Simulation summary

[r²SCAN+rVV10] SiH(NMe2)3 adsorbed on bare TiN(111), ending in Ti, coverage 1.08 per nm², intact (remark: the slab's magnetism is unchecked; the slab's magnetism is probably much exaggerated; at best metastable, as a reacted form is lower in r2SCAN+rVV10): Q_Bader(adsorbate), net = -1.36 e, work function change upon adsorption = -1.56 eV, modulus of the adsorbate's Hirshfeld-projected spin magnetic moment = 0.68 μ_B
[r²SCAN+rVV10] iPrOH adsorbed on hydroxylated β-Ga2O3(010), with 5.8 terminal OH and 5.8 bridging OH per nm², coverage 0.73 per nm², intact: Q_Bader(adsorbate), net = 0.06 e, shift in the local vacuum level above the surface upon adsorption = -0.39 eV